pristine Cu(111) compared to a-HfO2 with a surface OH density of 6.7 per nm², initial uptake of HfI4 after the inhibitor butanethiol (100 Pa; a layer with a one-molecule gap in each cell wherever it stays), precursor gas at 10 Pa; transition-state theory on rev-vdW-DF2//r2SCAN+rVV10 (no better than guessing on published processes) (remark: this method missed its lab check on sticking probabilities; first steps on ideal surfaces, not a film's selectivity; one patch of a glass that a learned potential made; the limits are for a further step that takes 1 s or no time; this approach missed its lab check on selectivity; uptake on Cu(111) is rough; uptake on HfO2 is rough); lower limit of log10 of the uptake rate on Cu(111) over that on HfO2 (150 °C): -19.5; lower limit of log10 of the uptake rate on Cu(111) over that on HfO2 (250 °C): -19.0; upper limit of log10 of the uptake rate on Cu(111) over that on HfO2 (150 °C): -16.0; upper limit of log10 of the uptake rate on Cu(111) over that on HfO2 (250 °C): -14.0